compound; space group; case; method; remark; result
orthorhombic TiSi; No. 62; diffusion of interstitial S, along the fastest direction [010], p(S2) = 1 bar, assuming a dilute solution and no compound formation; r2SCAN + harmonic transition-state theory; not checked against measurements; "base-10 logarithm of the permeability in atoms per meter per second at 100 °C -36.0; base-10 logarithm of the permeability in atoms per meter per second at 400 °C -12.3; base-10 logarithm of the permeability in atoms per meter per second at 800 °C -1.3"
a free-standing (111) film of 6 cation layers cut from polar orthorhombic (Pca21) HfO2; -; polar axis c, with 1 × (OH⁻ added on the positive face and H⁺ added on the negative face) per 45 Å² cell; one-shot HSE06 on r2SCAN+rVV10 orbitals and geometries; "not checked against measurements; sensitive to the arrangement of H; the k-mesh can miss a band edge"; "ionization energy (IE) of the surface toward which the polarization points 7.29 eV; ionization potential (IP) of the negative polar face 6.73 eV; electron affinity (EA) on the face with positive polarisation charge 1.63 eV; electron affinity (negative polarization face) 1.07 eV; theoretical bandgap (counting any surface states) 5.7 eV"
fluorine-passivated Si0.5Ge0.5(100)-2×1 surface with a single F bonded to every dimer atom; -; etch step F2(g) → F (on a further Si) + F (on the site's neighbour Ge and a further Ge), with the surface's Ge-Ge parted (the first reaction of F2 near the Si-Ge back bond of (*Ge)2(*GeF)SiF), at a site with one Si that starts bonded to F at 1.59, Ge at 2.38, Ge at 2.39 and Ge at 2.46 Å, 1.22 nm² cell; r2SCAN+rVV10; "its k-points omit Γ, so the gap may be too wide; one random arrangement of the alloy"; "pre-reaction highest occupied energy level of the slab with respect to vacuum -7.05 eV; energy of the lowest unoccupied state of the initial slab, referenced to vacuum -5.64 eV"
amorphous InGaZnO_x (In/Ga/Zn molar ratio 1/1/2); -; "O atom (bonded to 2 Ga and 1 Zn; 2.63 Å from the defect) (the higher in coupling of 2 such) at an O vacancy with one H 3.7 Å away (charge -1; as H on metal; the missing O was bonded to 2 Ga and 1 Zn; the metals nearest to the vacant site are Zn at 1.4 Å, In at 1.9 Å, Zn at 2.3 Å, Ga at 3.0 Å and Zn at 3.3 Å)"; r2SCAN; "such values missed their lab check; a learned potential made the glass; metals trap two of the electrons, and in HSE06 such forms are almost never as stable as charge +1"; "C_Q(¹⁷O) 6.17 MHz; asymmetry η_Q of the quadrupole coupling tensor 0.63"
amorphous In-Ga oxide (In:Ga = 1:5); -; "Ga atom (bonded to 4 O and 1 H; to 4 O without the defect; 1.76 Å from the defect) at interstitial H (charge -1; as H on metal; nearest metals Ga at 1.7 Å, Ga at 1.8 Å, Ga at 2.7 Å, Ga at 3.2 Å and Ga at 3.2 Å)"; HSE06 on r2SCAN geometries; "such values missed their lab check; a learned potential made the glass; usually not the lowest form at this charge"; ⁷¹Ga quadrupole coupling constant (C_Q) 19.7 MHz
inward hopping of C at the Al termination of Al3Ta(110); -; C coverage 1.4 atoms/nm², from the most stable surface site to the most stable subsurface site up to 2.15 Å deep; r2SCAN+rVV10 + harmonic transition-state theory on rescaled rev-vdW-DF2 geometries and vibrations; not checked against measurements; "log₁₀[k(200 °C)/s⁻¹] 0.7; log₁₀[k(300 °C)/s⁻¹] 2.8; log₁₀[k(400 °C)/s⁻¹] 4.4"
monoclinic HfO2(010) sandwiched between Mo(110) electrodes with 5.6 additional O atoms/nm²; -; "O atom (bonded to 2 Hf at 2.02 to 2.06 Å and 1 Mg at 2.06 Å; bonded to the added Mg; 4.5 Å into the monoclinic HfO2(010) from the electrode's outer plane) at Mg on Hf's site (3.2 Å into the monoclinic HfO2(010) from the electrode's outer plane) in a stack"; LAK ΔSCF on r2SCAN geometries; "atoms' shifts narrowly missed their lab check; one small model of the interface; the shift's zero is unsure by a few tenths of an eV"; O 1s core-level shift relative to the mean binding energy 3 to 5.5 Å from the metal in defect-free monoclinic HfO2(010) -0.75 eV
beta-Ga2O3; C2/m; Be on Ga's site next to interstitial Li, charge +1, spin 1/2, on the Ga site with 4 O at a mean 1.84 Å, about Cs symmetry; HSE06; -; "summed spin population Σρ(Be) 0.00 electrons; summed spin population Σρ(Ga) -0.01 electrons; summed spin population Σρ(Li) 0.00 electrons; summed spin population Σρ(O) 1.02 electrons"
a-Ga-Zn-O (cation ratio Ga:Zn = 5:1); -; "O atom (bonded to 3 Ga; 3.83 Å from the defect) at an O vacancy (charge +2; the missing O was bonded to 3 Ga; nearest metals Ga at 2.0 Å, Ga at 2.1 Å, Ga at 2.7 Å, Ga at 2.7 Å and Zn at 3.2 Å)"; LAK on r2SCAN geometries; "such values missed their lab check; a learned potential made the glass"; C_Q(¹⁷O) 4.27 MHz
hydrogen interstitial defect in a-Sn-Zn-O, Sn/Zn = 1/2; -; q = -1, H–Zn = 1.67 and 1.69 Å, nearest O at 2.60 Å from H; r2SCAN; "a learned potential made the glass; this method's wavenumbers just missed their lab check"; "top harmonic frequency among the H vibrations 1597 cm-1; net Bader charge of H -0.45 e"
Cl diffusion along the coincidence interface of Rh(111) with TiN(001); -; coincidence-site match of 16:11 surface cells, θ = 4.3°, TiN strain 2.4%, -0.8%; PBEsol; "the same calculation in r2SCAN missed its lab check; an idealized interface"; segregation energy relative to the most stable site in bulk Rh (negative = favourable) -1.72 eV
Bi_3 cluster on 1L-WS2; -; lowest-energy isomer identified, without surface reaction; rev-vdW-DF2; the same calculation in r2SCAN+rVV10 missed its lab check; "binding energy per atom relative to isolated adatoms (positive = bound) 1.64 eV; dissociation energy for loss of one atom as an isolated adatom 2.24 eV; E_b = (E_slab + n E_atom − E_cluster/slab)/n 1.97 eV"